Simulation summary

| Compound | Case | Theory | Remark | Log10 of the reaction probability per collision (100 °C, high-pressure limit) | Log10 of the reaction probability per collision (200 °C, high-pressure limit) | Log10 of the reaction probability per collision (300 °C, high-pressure limit) | Log10 of the reaction probability per collision (400 °C, high-pressure limit) |
|---|---|---|---|---|---|---|---|
| the gas-phase reaction Ru(dmbd)(CO)2 + Si(CH3)(OSiH3)3 → Ru(Si(OSiH3)3)(dmbd)(CH3)(CO)2 | second reactant: a molecular model of a methyl; surface modeled: a low-k organosilicate; dmbd: 2,3-dimethylbutadiene | transition-state theory with Eckart tunneling on ωB97M-V//ωB97X-D3(BJ) | not checked against measurements; the pair has a much lower bound form, so the molecule may stay on the site instead; part of the path wasn't followed, so the barrier may be higher | -12.8 | -11.8 | -11.2 | -10.7 |
| gas-phase addition MoO2(acac)2 + Si2H6 → MoO(SiH3O)(SiH3)(acac)2 | acac: acetylacetonate | transition-state theory with Eckart tunneling on ωB97M-V//ωB97X-D3(BJ) | not checked against measurements; a lower saddle may exist; may be far slower at low pressure | -30.1 | -25.2 | -22.0 | -19.7 |
| the gas-phase protolysis NiCp2 + HBr → NiCpBr + CpH | - | transition-state theory with Eckart tunneling on ωB97M-V//ωB97X-D3(BJ) | this method missed its lab check on rates; part of the path wasn't followed, so the barrier may be higher | -12.6 | -10.7 | -9.4 | -8.5 |
| gas-phase abstraction Cu(hfac)(vtms) + H → Cu(Si(CH2)(CH3)2(CHCH2))(hfac) + H2 | hfac: hexafluoroacetylacetonate, vtms: vinyltrimethylsilane, SiC5H12 | transition-state theory with Eckart tunneling on ωB97M-V//ωB97X-D3(BJ) | not checked against measurements | -7.1 | -6.1 | -5.5 | -5.0 |